Simulation summary

crystal & symmetry & case & method & remark & formation energy relative to the most stable O site in the extreme Ru-rich limit, where a native defect has zero formation energy [eV] & formation energy relative to the most stable O site in the extreme Al-rich limit, where a native defect has zero formation energy [eV] & E$_{f}$ − E$_{f}$,min for O sites at mid-range chemical potentials [eV] \\
\hline
RuAl & Pm-3m & interstitial O & r2SCAN meta-GGA & not checked against measurements & 0.00 & 0.00 & 0.00 \\